CAM-B3LYP run on ordered SrSe₀.₂₅Te₀.₇₅ [Cmmm], at the lattice parameters of Ba₄SeTe₃ (remark: without LO-TO splitting) finished: highest phonon wavenumber at q = 0 (without LO–TO splitting) = 134 cm⁻¹
PBEsol run on NaFeS₃ [R3̄], +2% (0001) biaxial strain (remark: without LO-TO splitting) finished: highest phonon wavenumber at q = 0 (without LO–TO splitting) = 413 cm⁻¹
HSE06 run on Hf2CuRh [P4/mmm] (remark: without LO-TO splitting) finished: highest phonon wavenumber at q = 0 (without LO–TO splitting) = 155 cm⁻¹
vdW-DF2 run on vanadium pentafluoride [P4/n], 3 GPa (remark: without LO-TO splitting) finished: highest phonon wavenumber at q = 0 (without LO–TO splitting) = 741 cm⁻¹
r2SCAN+D3(BJ)-ATM run on cesium hexachloroantimonate(V) [R3̄] (remark: without LO-TO splitting) finished: highest phonon wavenumber at q = 0 (without LO–TO splitting) = 326 cm⁻¹
MACE-MPA-0 (machine-learned potential) run on NaGdSe₂ [R3̄m] (remark: without LO-TO splitting) finished: highest phonon wavenumber at q = 0 (without LO–TO splitting) = 171 cm⁻¹
MACE-MPA-0 (machine-learned potential) run on BaAcGaO₄ [I4mm] (remark: without LO-TO splitting) finished: highest phonon wavenumber at q = 0 (without LO–TO splitting) = 504 cm⁻¹
PBEsol run on La₂Ge₂Se [R3̄m], at the lattice parameters of La₂Ge₂Te (remark: without LO-TO splitting) finished: highest phonon wavenumber at q = 0 (without LO–TO splitting) = 176 cm⁻¹
r2SCAN run on TaNb₃BiN₃ [Cm] (remark: without LO-TO splitting) finished: highest phonon wavenumber at q = 0 (without LO–TO splitting) = 579 cm⁻¹
PBEsol run on Ta₄Nb₄NiPd₃ [I4mm], 1.5 GPa (remark: without LO-TO splitting) finished: highest phonon wavenumber at q = 0 (without LO–TO splitting) = 254 cm⁻¹
PET-OMAD-S+D3(BJ) (machine-learned potential) run on tribromoborane [P6₃/m], 3 GPa (remark: without LO-TO splitting) finished: highest phonon wavenumber at q = 0 (without LO–TO splitting) = 804 cm⁻¹
HSE06 run on NbCoMo₄ [Cmm2], +2.4% (001) biaxial strain (remark: without LO-TO splitting) finished: highest phonon wavenumber at q = 0 (without LO–TO splitting) = 276 cm⁻¹
SevenNet-l3i5 (machine-learned potential) run on YAu [Cmcm], on the lattice of YPd (remark: without LO-TO splitting) finished: highest phonon wavenumber at q = 0 (without LO–TO splitting) = 169 cm⁻¹
MACE-MPA-0 (machine-learned potential) run on B11 TiAg [P4/nmm] (remark: without LO-TO splitting) finished: highest phonon wavenumber at q = 0 (without LO–TO splitting) = 281 cm⁻¹
HSE12 run on ScTiIrGa [P4mm] (remark: without LO-TO splitting) finished: highest phonon wavenumber at q = 0 (without LO–TO splitting) = 313 cm⁻¹
r2SCAN run on KCu₂VO₄ [I4̄2m] (remark: without LO-TO splitting) finished: highest phonon wavenumber at q = 0 (without LO–TO splitting) = 730 cm⁻¹